Computed values

Task: estimate the DFT-HSE06 result for Zr5Ir (Cmmm, #65).
Answer: formation energy -0.24 eV per atom

Q: What does DFT-PBEsol give for ScRh3B2 (P6/mmm) (+3% shear strain between [0001] and [1-100])?
A: The density of states within about 0.2 eV of the Fermi level is 0.435 states/eV per atom, the energy relative to the unstrained cell is 4.057 meV/atom and the shear stress is 3.495 GPa.

Task: estimate the MACE-MPA-0 (machine-learned potential) result for BaNi2Al2 (C2/m) (remark: without LO-TO splitting).
Answer: highest zone-center phonon frequency 323 cm⁻¹

Q: What does MACE-MPA-0+D3(BJ) (machine-learned potential) give for LaLuCu2O2S2 (P4mm, #99)?
A: The volume is 15.0 Å³ per atom.